Calculated properties

[HSE06] melilite-type Be2Y2SiO7 (100), 3.6 Å slab: electron affinity (EA) = 1.83 eV
[PET-OMAD-S (machine-learned potential)] HfTi2Al4 (101) [I4/mmm, no. 139], 12.4 Å slab: surface energy γ = 1.79 J/m^2
[SCAN+rVV10] V2Mo2Al3 [R-3m, no. 166] (remark: doubtful: it includes the strain energy of another functional's geometry): formation energy = -0.25 eV atom⁻¹
[r2SCAN+SOC] Mn2GeBr6 [C2/m, no. 12]: net magnetic moment μ = 1.11 μ_B/atom
[HSE06] VCu2 [P6/mmm, no. 191]: calculated band gap = 0.00 eV
[r2SCAN] Ba2AgAuAs2 [P-6m2], (11-20) surface, 4.5 Å film: surface energy γ = 0.70 J/m^2
[PBEsol] K5HBr4 (001) [I4/mmm, no. 139], 16.0 Å slab: calculated minimum direct band gap = 3.600 eV
[PBEsol] Ti2VMoC4 [R3m, no. 160], Al_{Ti} (site 1 of 2), site fraction 1/8 (remark: doubtful: the cells may differ in a second way, such as a distortion that only some of them made, so their differences needn't come from the stated change): ΔE_sub = 2.83 eV